Relaxed structures from a DFT study of the reaction Si2H6* → SiH3SiH2* + H* on Si-terminated NiSi2(111) precovered with 7.8 CO per nm²

They can include metastable forms and reference structures, such as a clean host or a free molecule. Learned potentials proposed many of the starting structures, and made any amorphous part.

A slab (C9Ni36O9Si72), relaxed in rev-vdW-DF2 with the first 54 atoms held:
126
Lattice="11.5344 0 0 -5.7672 9.9891 0 0 0 30" pbc="T T F"
Si 0 2.22 6
Si 3.845 2.22 6
Si 7.69 2.22 6
Si -1.922 5.55 6
Si 1.922 5.55 6
Si 5.767 5.55 6
Si -3.845 8.879 6
Si 0 8.879 6
Si 3.845 8.879 6
Ni 1.922 1.11 6.785
Ni 5.767 1.11 6.785
Ni 9.612 1.11 6.785
Ni 0 4.44 6.785
Ni 3.845 4.44 6.785
Ni 7.69 4.44 6.785
Ni -1.922 7.769 6.785
Ni 1.922 7.769 6.785
Ni 5.767 7.769 6.785
Si 0 0 7.57
Si 3.845 0 7.57
Si 7.69 0 7.57
Si -1.922 3.33 7.57
Si 1.922 3.33 7.57
Si 5.767 3.33 7.57
Si -3.845 6.659 7.57
Si 0 6.659 7.57
Si 3.845 6.659 7.57
Si 1.922 1.11 9.139
Si 5.767 1.11 9.139
Si 9.612 1.11 9.139
Si 0 4.44 9.139
Si 3.845 4.44 9.139
Si 7.69 4.44 9.139
Si -1.922 7.769 9.139
Si 1.922 7.769 9.139
Si 5.767 7.769 9.139
Ni 0 0 9.924
Ni 3.845 0 9.924
Ni 7.69 0 9.924
Ni -1.922 3.33 9.924
Ni 1.922 3.33 9.924
Ni 5.767 3.33 9.924
Ni -3.845 6.659 9.924
Ni 0 6.659 9.924
Ni 3.845 6.659 9.924
Si 0 2.22 10.709
Si 3.845 2.22 10.709
Si 7.69 2.22 10.709
Si -1.922 5.55 10.709
Si 1.922 5.55 10.709
Si 5.767 5.55 10.709
Si -3.845 8.879 10.709
Si 0 8.879 10.709
Si 3.845 8.879 10.709
Si 7.691 0.003 12.299
Si -1.888 3.337 12.284
Si 1.961 3.304 12.273
Si 5.803 3.33 12.284
Si 0.03 6.634 12.279
Si -3.816 6.655 12.271
Si 3.861 6.653 12.271
Si -1.891 9.948 12.288
Si 5.777 9.968 12.277
Ni 0.031 2.2 13.041
Ni 3.888 2.187 13.044
Ni 5.794 5.565 13.042
Ni -3.837 8.857 13.048
Ni 3.832 8.873 13.033
Ni 7.729 2.247 13.091
Ni 1.959 5.519 13.062
Ni -1.906 5.564 13.109
Ni 0.025 8.831 13.11
Si 1.959 1.087 13.799
Si 5.806 1.089 13.839
Si 9.647 1.095 13.841
Si 0.026 4.42 13.819
Si 3.896 4.41 13.803
Si 5.752 7.782 13.841
Si 7.701 4.477 13.905
Si 1.958 7.723 13.911
Si -1.917 7.774 13.938
Si 0.118 2.182 15.394
Si 3.883 2.182 15.414
Si 7.777 2.302 15.431
Si 2.025 5.427 15.426
Si 5.81 5.563 15.422
Si -3.831 8.848 15.427
Si 3.785 8.91 15.41
Si -1.833 5.523 15.457
Si 0.102 8.813 15.481
Ni 1.985 1.054 16.102
Ni 5.864 1.082 16.133
Ni 0.06 4.375 16.142
Ni 3.956 4.366 16.102
Ni 5.721 7.81 16.142
Ni 9.651 1.125 16.16
Ni 1.979 7.651 16.319
Ni 7.727 4.508 16.352
Ni -1.915 7.775 16.376
Si 0.028 0.016 16.896
Si 3.913 0.044 16.87
Si 5.812 3.274 16.895
Si 0.124 6.494 16.925
Si 3.92 6.569 16.884
Si 7.624 6.733 16.909
Si -1.732 3.236 16.966
Si 2.003 3.277 17.001
Si 7.756 0.383 17.204
C 8.592 4.138 18.124
C -1.116 7.291 18.134
C 2.005 8.581 18.054
C 0.231 0.179 18.713
C 3.716 0.372 18.672
C 5.685 3.223 18.734
C 3.971 6.139 18.677
C 7.19 7.018 18.693
C 7.8 1.367 18.887
O 8.451 4.506 19.245
O 2.003 8.293 19.208
O -1.336 7.469 19.285
O 3.57 0.557 19.802
O 4.059 5.909 19.805
O 6.967 7.243 19.801
O 0.356 0.235 19.862
O 5.516 3.333 19.873
O 7.904 1.266 20.035
